A Zn atom (bonded to 4 O; to 5 O without the defect; 2.50 Å from the defect) at an O vacancy (charge 0; the missing O was bonded to 1 In, 2 Ga and 1 Zn; nearest metals Ga at 1.6 Å, In at 2.1 Å, Ga at 2.2 Å, Zn at 2.5 Å and Ga at 2.9 Å) in amorphous InGaZnO4 of low density (4.75 g/cm³) was studied in LAK on r²SCAN geometries (remark: such values missed their lab check; a learned potential made the glass), where its ⁶⁷Zn quadrupole coupling C_Q (eQV_zz/h) equals -23.4 MHz.